formula; symmetry; system; method; remark; result
the aqueous equilibrium [Fe(C6H6O7)(H2O)3] ⇌ [Fe(C6H5O7)(H2O)3]⁻ + H⁺; -; ligand, in any protonation state: citrate; PBE0-D3(BJ)/SMD//B3LYP-D4 with no outer waters and a literature proton hydration energy; "the same calculation in ωB97M-V/SMD missed its lab check; the method's mean absolute error on like measurements is 4.1 log units"; pK_a at 25 °C 5.6
Ga_As near the Al2O3/In0.5Ga0.5As(110) interface; -; IF 2, lower (110) In0.5Ga0.5As face against Al2O3, depth 9.1 Å in In0.5Ga0.5As, NN: 2 Ga, 2 In; HSE06; "one site in one model; one charge is only metastable; this method missed its lab check; includes rebonding"; "trap energy ET − Ev in In0.5Ga0.5As band-edge reference, vertical transition +2 → +1 0.08 eV; reorganisation energy released in charge state +1 after vertical charge transition from +2 0.30 eV; total mass-weighted displacement, +2/+1 4.5 amu^½ Å"
NH3-assisted hydrolysis of the Si–O bond in the silicon oxynitride cluster model Si(NH2)2(OH)-OSiH3 in aqueous solution; -; 3 extra explicit H2O, [etchant] = 1 M, associative pathway; r2SCAN-D4/SMD//B3LYP-D4; this method missed its lab check; "Gibbs free energy change for forming the third intermediate (adduct) from the isolated reactants at 25 °C -13.9 kJ/mol; ΔG(TS4) vs. separated reactants (2 H transfers, 25 °C) 12.4 kJ/mol; ΔG_IM4 relative to the sum of the isolated reactants (adduct, T = 25 °C) 0.2 kJ/mol; Gibbs energy of the fifth transition state relative to the separated reactants (Si-O forms, 25 °C) 45.7 kJ/mol; Gibbs energy change from the separated reactants to the fifth intermediate (adduct) at 25 °C -21.6 kJ/mol; G(TS6, Si-O breaking) − G(separated reactants) at 25 °C 38.7 kJ/mol"
the second transition state in the aqueous cleavage of the Y-O bond of YCl2(H2O)-OY(OH)2(H2O) (a cluster model of Y2O3) by HF with H3O⁺; -; "3 further explicit waters, etchant at 1 mol/L, its parts already together, a path on which the metal first binds the new group; at this point: Y-O breaks"; B3LYP-D4/C-PCM; -; unsigned wavenumber of the imaginary mode 120 cm-1
amorphous phase of In-Ga-Zn-O with 1:1:4 cation stoichiometry; -; O atom (neighbours Ga at 1.83 Å (which has 4 O), Zn at 1.93 Å (4 O), Zn at 1.94 Å (4 O)), defect-free quenched configuration #5; r²SCAN; "not checked against measurements; a learned potential made the glass"; initial-state ΔBE(O 1s) vs. the O mean in the defect-free film -0.24 eV
transition structure for the gas-phase insertion reaction between AlF3 and SiHCl to give Al(SiHClF)F2; -; singlet reaction channel; ωB97X-D3(BJ); -; "distance between the Al and F atoms of the bond being broken 1.68 Å; Mayer bond order for the Al-F bond being cleaved 1.00; incipient Al–Si bond distance 2.52 Å; Mayer bond order between the bond-forming Al and Si atoms 0.51; incipient Si–F bond distance 2.90 Å; Mayer bond order between the bond-forming Si and F atoms 0.05"
bare α-Al2O3 (1-102) substrate; -; "surface Al atom (bonded to 5 O, and to O of the adsorbate; 0.2 Å below the adsorbate-free surface's top heavy atom; one of 2 alike) beside reacted acetic acid (split into C2H3O2 (on Al) and H (on O)), coverage = 0.82/nm2"; r2SCAN+rVV10; other products may be lower; "Al-O bond length (min) 1.79 Å; largest bond length d(Al–O) 2.09 Å; interatomic distance of the Al-O bond (substrate to adsorbate) 1.89 Å"
cubic Y2O3; -; N_O-Ca_Y, q = +1, point group C1; RPBE at r2SCAN's lattice; -; length of the defect's N-O bond 1.405 Å
single Sb atom adsorbed at the B step edge (triangular microfacet) of Al(111); -; -; RPBE; the same calculation in r2SCAN+rVV10 missed its lab check on barriers; "activation energy for adatom hopping on the upper terrace 0.204 eV; diffusion barrier for hopping along the lower step edge 0.482 eV; descent saddle-point energy for the hop mechanism, relative to the upper-edge adsorption site 0.388 eV; excess energy of the hop-down transition state over the terrace-hop transition state -0.004 eV"
*CH3CH2I → *C2H5 + *I on PF3*-precovered Rh(111), 3.0 PF3* nm⁻²; -; surface cell area 1.01 nm²; optB88-vdW//rev-vdW-DF2; not checked against measurements; reaction energy at infinite separation of the adsorbed species -1.18 eV
gaseous ScCl3(PMe3); -; name: trichloro(trimethylphosphine)scandium; G0W0@ωB97X-D3(BJ)//ωB97X-D3(BJ); not checked against measurements; "electron binding energy of occupied level 7, numbered downward from the highest with degenerate levels taken together 14.7 eV; electron binding energy of occupied level 8, numbered downward from the highest with degenerate levels taken together 15.2 eV; electron binding energy of occupied level 9, numbered downward from the highest with degenerate levels taken together 15.9 eV; electron binding energy of occupied level 10, numbered downward from the highest with degenerate levels taken together 16.2 eV; electron binding energy of occupied level 11, numbered downward from the highest with degenerate levels taken together 18.8 eV; electron binding energy of occupied level 12, numbered downward from the highest with degenerate levels taken together 23.5 eV"
Ga-Zn-O in the amorphous phase (Ga:Zn at. ratio 1:5); -; O atom (neighbours Ga at 1.88 Å (which has 4 O), Zn at 1.99 Å (4 O), Zn at 2.00 Å (4 O), Zn at 2.08 Å (5 O)), defect-free quenched configuration #5; r²SCAN; "not checked against measurements; a learned potential made the glass"; initial-state ΔBE(O 1s) vs. the O mean in the defect-free film 0.35 eV
NO on fluorinated anatase TiO2(101), 5.2 terminal + 5.2 bridging F per nm²; -; not dissociated, surface concentration 0.86E14 cm-2; HSE06-D3//r2SCAN+rVV10; "not checked against measurements; the program warned about an electronic state; the gap nearly closes, so it's sensitive to the cell and method"; E_ads (negative for stable adsorption) -0.15 eV
hydroxylated (-111) face of monoclinic-phase HfO2 with singly coordinated OH at 2.3 nm⁻² and bridging OH at 2.3 nm⁻²; -; "band of the O-H stretch of hydrogen-bonded OH bonded to two Hf (the 2nd highest in wavenumber of 3 such; one mode per cell) at the reacting site after the step O-H* + TiCl4 → O-TiCl3* + HCl, cell area 1.3 nm²"; rev-vdW-DF2; "not checked against measurements; the product may have lower forms"; IR intensity per cell from the dynamic dipole normal to the surface 16 km/mol
In-Ga-O in the amorphous phase (In:Ga at. ratio 3:1); -; "H atom (of a hydroxyl; nearest O at 0.981 and 1.97 Å; its O has In at 2.29 Å (which has 6 O), In at 2.40 Å (6 O), In at 2.44 Å (6 O)) at interstitial H (charge +1; as a hydroxyl; nearest metals In at 2.5 Å, In at 2.7 Å, In at 2.9 Å, In at 3.2 Å and In at 3.3 Å)"; r²SCAN; "such values missed their lab check, which had only other elements; a learned potential made the glass"; "²H C_Q 0.250 MHz; ηQ 0.07"
amorphous phase of In-Ga-Zn-O with 2:1:3 cation stoichiometry; -; "O atom (bonded to 1 In and 3 Zn; 3.31 Å from the defect) at an O vacancy (charge +2; the missing O was bonded to 2 In and 1 Zn; nearest metals Zn at 2.3 Å, In at 2.3 Å, In at 2.8 Å, In at 3.1 Å and In at 3.2 Å)"; HSE06 on r2SCAN geometries; "such values missed their lab check; a learned potential made the glass"; C_Q (e²qQ/h) of ¹⁷O -1.69 MHz
protonolysis reaction PtClF(CO)2(g) + HF(g) → PtF2(CO)2(g) + HCl(g); -; -; PBE0-D3(BJ)//ωB97X-D3(BJ); the same calculation in ωB97M-V missed its lab check on transition metals' reaction enthalpies; heat of reaction ΔH at 298 K 66.7 kJ/mol
antipolar orthorhombic (Pbca) ZrO2 with In on 6.25% of the cation sites and compensating vacancies on 1.56% of the O sites; -; clamped to the polar phase's (111) plane at -2% biaxial strain, in its own lowest orientation, one quasi-random Zr30In2O63 cell; r²SCAN; not checked against measurements; total energy relative to the ferroelectric orthorhombic (Pca2_1) film -11.4 meV per formula unit
breaking of an edge Si-H bond in Si(OH)-H by the NH2O⁻ anion in water, on a ten-atom silicon cage with H caps mimicking a (100) face; -; 3 extra explicit H2O, [etchant] = 1 M, associative pathway; ωB97M-V/SMD//B3LYP-D4; "this method missed its lab check; the change with temperature is unreliable"; "maximum Gibbs energy rise from the reactants or any minimum to a later transition state at 80 °C 52.7 kJ/mol; log10 of the pseudo-first-order Eyring rate constant per bond in s⁻¹ at 80 °C and 1 mol/L etchant 5.1"
the transition state of the gas-phase abstraction Ga(CH3)3 + NH2 → Ga(CH2)(CH3)2 + NH3; -; doublet path; ωB97X-D3(BJ); -; "imag. freq. (abs. value) 1580 cm-1; r(Ga–N) for the extra bond linking the two reactants 2.01 Å; Ga-N Mayer bond order (extra bond between the reactants) 0.66; sum of Hirshfeld atomic charges Σq over the fragment from reactant 1 0.10 e; net spin population (α − β) on the first reactant moiety 0.94"
reaction Al(N(CH3)2)(EtCp)* → Al(EtCp)* + N(CH3)2* on Al-terminated Ni2Al3(10-11); -; -; harmonic transition-state theory on r2SCAN+rVV10//rev-vdW-DF2; the same calculation in rev-vdW-DF2 missed its lab check on barriers; "log10 kf(200 °C) in s⁻¹ 5.1; log10 kf(300 °C) in s⁻¹ 6.5; log10 kf(400 °C) in s⁻¹ 7.5; log10 kb (s⁻¹ per site, unit coverages) at 300 °C 5.7"
HfZrO4; P21; Au on Hf's site, an ordered alloy; r2SCAN with HSE06 band edges; "spin-orbit coupling matters here, and is left out; less sure for a partly filled d or f shell; the host's gap may be too narrow"; "(−2/−3) charge transition level above the VBM 3.27 eV; (−2/−3) charge transition level below the CBM 2.44 eV"
β-Si3N4 (0001) slab with 6.0 surface NH2 and 6.0 surface NH per square nanometer; -; etch step (*N)2(*NH)SiF + HF(g) → (*N)(*NH)SiF2 + *NH (HF breaking the Si-N back bond (to *N)), 1.50 nm² surface cell; transition-state theory on ωB97M-V//r2SCAN+rVV10 with a CCSD(T) cluster correction; r2SCAN+rVV10 missed its lab check on barriers; "lg(r/s⁻¹) per free surface site at 250 °C, starting from the gas at a pressure of 1 Torr -5.6; lg(r/s⁻¹) per free surface site at 600 °C, starting from the gas at a pressure of 1 Torr -2.6; log10 k_ads→TS (s⁻¹) at 25 °C, adsorbed state as reactant -11.6; log10 k_ads→TS (s⁻¹) at 250 °C, adsorbed state as reactant -1.4; log10 k_ads→TS (s⁻¹) at 600 °C, adsorbed state as reactant 4.0"
α-quartz GeO2; P3121; F on O's site next to Y on Ge's site, in its lowest form at each charge; HSE06; not checked against measurements; "E_f(strained) − E_f(unstrained) for q = -2 at EF = E_VBM, hydrostatic ΔV/V0 = -1.5% 98 meV; E_f(strained) − E_f(unstrained) for q = -2 at EF = E_VBM, hydrostatic ΔV/V0 = +1.5% -101 meV; E_form(ε_biax = -2%) − E_form(ε_biax = 0), (001) plane, q = -2, EF = EV 178 meV; E_form(ε_biax = +2%) − E_form(ε_biax = 0), (001) plane, q = -2, EF = EV -249 meV; formation energy at -1% strain under [100] uniaxial stress relative to the unstrained crystal, charge state -2, energetically most favourable orientation, Fermi level at the valence band maximum 8 meV; formation energy at +1% strain under [100] uniaxial stress relative to the unstrained crystal, charge state -2, energetically most favourable orientation, Fermi level at the valence band maximum -84 meV"